With PBE, we obtain for GaInAsSb [No. 160] ((10-10) in-plane biaxial strain of +1%) (remark: doubtful: it includes the strain energy of another functional's geometry) an E_strained − E_unstrained of -3.751 meV/atom.

With rigid-ion Morse (force field), we obtain for rutile tin(IV) oxide [No. 136] (uniaxial ε_[001] = +1.5%, ε⊥ = 0) an E_strained − E_unstrained of 3.430 meV/atom and a uniaxial stress (tension positive) of 6.048 GPa.

Calculations on CaF2 [Fm-3m] (-3% biaxial strain in the (001) plane, other dimensions held) with PET-OMat-S (machine-learned potential) yield an E_strained − E_unstrained of 16.35 meV/atom and an avg. in-plane stress (+ = tension) of -6.655 GPa.

Calculations on Ga3AlCu4O8 [No. 164] ((0001) in-plane biaxial strain of +2.4%) with PBE yield an E_strained − E_unstrained of 9.843 meV/atom and an avg. in-plane stress (+ = tension) of 5.948 GPa.

Calculations on Al4Ni3 [No. 12] (uniaxial strain ε = -1% along [010]) with MEAM (force field) (remark: doubtful: it relaxed to a cell whose proportions differ from the given one's by over 8%) yield an E_strained − E_unstrained of 0.513 meV/atom and a uniaxial stress (tension positive) of -1.155 GPa.

Calculations on AlGaMn2Ge2 [No. 99] ((110) in-plane biaxial strain of -2.4%) with LDA (VWN) (remark: doubtful: it includes the strain energy of another functional's geometry) yield an E_strained − E_unstrained of -5.174 meV/atom.

With PET-MAD-S 1.6 (machine-learned potential), we obtain for MoGeSi [No. 62] ((001) in-plane biaxial strain of -1.2%) an E_strained − E_unstrained of 6.030 meV/atom and an avg. in-plane stress (+ = tension) of -5.553 GPa.

With MACE-MPA-0 (machine-learned potential), we obtain for ordered InP0.6As0.4 [No. 119] (uniaxial ε_[100] = +1%, ε⊥ = 0) an E_strained − E_unstrained of 0.883 meV/atom and a uniaxial stress (tension positive) of 1.008 GPa.

Calculations on Pt6Mo2W [No. 12] (uniaxial ε_[001] = -2.4%, ε⊥ = 0) with PET-OMat-S (machine-learned potential) yield an E_strained − E_unstrained of 14.59 meV/atom and a uniaxial stress (tension positive) of -13.15 GPa.

With WC, we obtain for indium mononitride ((10-10) in-plane biaxial strain of -2.25%) an E_strained − E_unstrained of 10.96 meV/atom and an avg. in-plane stress (+ = tension) of -4.895 GPa.

With PBEsol, we obtain for MoW2O9 [No. 164] ((0001) plane strained biaxially by +1.5%, remaining dimensions unchanged) an E_strained − E_unstrained of 9.194 meV/atom and an avg. in-plane stress (+ = tension) of 7.275 GPa.

With PET-OMat-S (machine-learned potential), we obtain for rosiaite-type lead metaantimonate ((10-10) plane strained biaxially by +2.4%, remaining dimensions unchanged) an E_strained − E_unstrained of 10.77 meV/atom and an avg. in-plane stress (+ = tension) of 4.460 GPa.